ordered PtSe₁.₅Te₀.₅ [P3m1], neutral platinum vacancy defect (site 2 of 4), 36 atoms/cell by HISS -> density of states within about 0.4 eV of the Fermi level 0.230 states/eV per atom
Y₂Ni₄GeSb₃ [P4̄m2] by hybrid DFT (HSE06) -> density of states within about 0.4 eV of the Fermi level 0.355 states/eV per atom